Computed values

Compound, Symmetry, Case, Functional, Remark, Result
ordered In0.4Al0.6N, No. 5, "neutral N vacancy (next to 2 Al), 30-site supercell", vdW-DF2, -, calculated largest gap near EF 1.974 eV; calculated occupied-unoccupied gap 0.000 eV
ordered MoOBr1.5Cl2.5, No. 1, -, DFT-LDA, doubtful: it includes the strain energy of another functional's geometry, formation energy -1.38 eV per atom
S5SeSn3, No. 157, "two-dimensional (2D) nanosheet, number of layers: 1", r²SCAN+D3(BJ), -, formation energy -0.50 eV per atom
Be5MnTe6, No. 8, -, r2SCAN meta-GGA, -, "speed of sound (longitudinal, polycrystalline) 4.468 km s⁻¹; transverse acoustic velocity vT in polycrystalline form 2.578 km s⁻¹; Debye characteristic temperature from elastic data 295.2 K"
Ga3AlP4, I-42m, "Ge substituting for Ga (site 2 of 2), 1 in 15", r²SCAN+D3(BJ)-ATM, -, energy of substitution 2.02 eV
Ti5Se4, I4/m, "(101) surface, 12.9 Å film", DFT-LDA, -, electron work function 3.40 eV
AlB2-type hafnium diboride, No. 191, "Fe substituting for Hf, 1/8 substitution", r2SCAN meta-GGA, -, spin polarisation in the vicinity of the Fermi level -4.84 %
Ca2HgBr6, C2/m, -, rVV10, -, lowest zone-center optical phonon frequency (negative if imaginary) 27.67 cm⁻¹
ordered In0.25Al0.75P0.25As0.75, No. 156, "Se substituting for P (next to 3 Al and 1 In), 1/6 substitution", DFT (PBEsol), -, energy of substitution 0.49 eV
Al2Mo5Ti, No. 115, -, r2SCAN meta-GGA, -, a-axis length 4.975 angstrom; c 4.930 angstrom
(100) Ag2MgSiTe4 surface, No. 121, slab thickness = 6.3 Å, r2SCAN meta-GGA, "doubtful: the cells may differ in a second way, such as a distortion that only some of them made, so their differences needn't come from the stated change", E_surf 0.18 J m⁻²
CsGdMnSe3, No. 63, "neutral Se vacancy (next to 2 Mn), 36-site supercell", DFT (PBEsol), not the ground state, net spin magnetization integrated over the cell 70 μ_B; largest local magnetic moment (spin contribution) 6.993 μ_B
N5Ti2VZr2, No. 166, "Sn substituting for Zr, 1/8 substitution", MACE-MPA-0 (machine-learned potential), -, energy of substitution 5.75 eV
AgNiPt2, No. 123, -, r2SCAN meta-GGA, -, "near-Fermi-level density of states (DOS, window half-width ≈ 0.2 eV) 0.664 states/eV per atom; average electron speed at the Fermi level 4.819 10⁵ m/s; spin polarisation in the vicinity of the Fermi level -47.54 %; largest local magnetic moment (spin contribution) 1.043 μ_B"
(001) NbTa10 surface, No. 12, slab thickness = 21.3 Å, r2SCAN meta-GGA, -, average nearest-neighbor distance ⟨dNN⟩ 2.806 angstrom; height difference between the highest and lowest nuclei in the film 20.36 angstrom; shortest interatomic distance 2.698 angstrom
Mg2Cd3STe4, Imm2, "(100) surface, 4.5 Å film", r2SCAN meta-GGA, -, E_surf 0.27 J m⁻²
NiRhScZn, No. 216, "Pd substituting for Ni, 1/8 substitution", PET-OMat-S (machine-learned potential), -, energy of substitution -0.74 eV
(010) AgCa6Pd5 surface, No. 65, slab thickness = 22.3 Å, SevenNet-0 (machine-learned potential), -, E_surf 0.51 J m⁻²
D03 Fe3Ge, -, "Pt substituting for Ge, 1/8 substitution", r2SCAN meta-GGA, -, a-axis length 5.782 angstrom; average nearest-neighbor distance at the 8-coordinate dopant site 2.534 angstrom; per-atom volume change ΔV/V0 1.546 %
Al2InIr3, No. 123, -, r2SCAN meta-GGA, -, formation energy -0.74 eV per atom
Yb3AuIn3Ge2, P-62m, "(10-10) surface, 18.9 Å film", r2SCAN meta-GGA, -, electron work function 3.25 eV
(10-10) Ca3In3PdSn2 surface, No. 189, slab thickness = 19.6 Å, DFT (PBEsol), -, electron work function 3.48 eV
Co3Ge2Sr, No. 191, "Al substituting for Ge, 1/12 substitution", r2SCAN meta-GGA, -, energy of substitution 0.38 eV
HfO4Sn, No. 47, "neutral Sn vacancy (site 2 of 2), pure-element reservoirs, 24-atom supercell", DFT (PBEsol), -, formation energy E_f 12.35 eV
NbTa11, No. 12, "neutral Ta vacancy (site 2 of 5), 36-site supercell", HSE06 hybrid DFT, -, "near-Fermi-level density of states (DOS, window half-width ≈ 0.4 eV) 1.030 states/eV per atom"
HfSiO4 (hafnium silicate), No. 141, "Na substituting for Hf, doped with 25% sodium", TASK, -, net spin magnetization integrated over the cell 3 μ_B; largest local magnetic moment (spin contribution) 0.475 μ_B
δ′-dititanium nitride, No. 141, -, SCAN+rVV10, -, "near-Fermi-level density of states (DOS, window half-width ≈ 0.4 eV) 0.451 states/eV per atom"
Zr2InAl, P4/mmm, -, PET-OMAD-S (machine-learned potential), -, atomic volume 20.0 A^3/atom
Ta2N (ditantalum nitride), No. 162, "Se substituting for N (site 2 of 2), 1/9 substitution", TM, -, "near-Fermi-level density of states (DOS, window half-width ≈ 0.4 eV) 0.422 states/eV per atom"
Ag4Cu3Pt, No. 47, -, r2SCAN meta-GGA, -, atomic volume 14.9 A^3/atom
Bi3BrO4, No. 123, "neutral interstitial Bi, 32-site supercell", HSE06 hybrid DFT, -, calculated largest gap near EF 1.038 eV; calculated occupied-unoccupied gap 0.000 eV
famatinite-type Cu3SbSe4, -, -, optB86b-vdW, -, "near-Fermi-level density of states (DOS, window half-width ≈ 0.4 eV) 0.381 states/eV per atom"